DFT results

According to GLLB-SC, Si2N2O in Cmc2_1 (uniaxially strained by +1.2% along [100]) has a directionally averaged hole effective mass (harmonic mean) of 1.900 m0.

At the DFT (r2SCAN) level, the copper cadmium gallium sulfide CuCd2GaS4 in I-42m shows a directionally averaged hole effective mass (harmonic mean) of 0.636 m0, an isotropic shear modulus μ (Hill approximation) of 24.27 GPa, a VRH-averaged elastic modulus E of 65.31 GPa, a c11 of 87.20 GPa and a c12 of 58.60 GPa.

At the DFT (LDA) level, AlBN2 in P3m1 (at p = 20 GPa) shows a directionally averaged hole effective mass (harmonic mean) of 1.013 m0.

At the DFT (LDA) level, W4S3Se5 in P3m1 (under biaxial strain of -2% in the (0001) plane) shows a directionally averaged hole effective mass (harmonic mean) of 1.028 m0.

According to SCAN, SnGe3Se3Te in Pm has a directionally averaged hole effective mass (harmonic mean) of 0.235 m0.

According to DFT (PBE), Pb2HfTiO6 in R3m has a directionally averaged hole effective mass (harmonic mean) of 0.672 m0 and an E − E(Pmm2) of 6.32 meV/atom.

At the DFT (PBE) level, a 2D sheet of tungsten molybdenum selenide WMoSe4 (ε_biax = -2% in plane) shows a directionally averaged hole effective mass (harmonic mean) of 0.579 m0, an energy difference ΔE with respect to the unstrained lattice of 11.98 meV/atom and an average in-plane stress σ_2D (+ tensile, − compressive) of -2.997 N/m.

According to DFT (PBE), the calcium titanium tin oxide Ca2TiSnO6 in Pmm2 (at p = 16 GPa) (remark: doubtful) has a directionally averaged hole effective mass (harmonic mean) of 1.458 m0.